First-principles data

| crystal | space group | method | result |
|---|---|---|---|
| Mn2SeS | R-3m | r2SCAN | maximum local magnetic moment 4.31 μB; volume magnetization μ0M 0.00 T; magnetic energy difference ΔE = E_other − EFM (lowest-energy other order) -109 meV per magnetic atom |
| BaCaF8 | P2/m | r2SCAN+rVV10 | volume per atom 17 Å3/atom |
| rhombohedral Mg2SbI | R-3m, No. 166 | r2SCAN+rVV10, averaged at 300 K | average hole effective mass 0.52 mₑ |
| cubic CaTe2 | Pa-3, No. 205 | r2SCAN+rVV10 | density 4.61 g/cm^3; signed distance to the hull of all other phases (positive above) 86 meV per atom; cohesive energy (E_coh) 3.61 eV atom⁻¹ |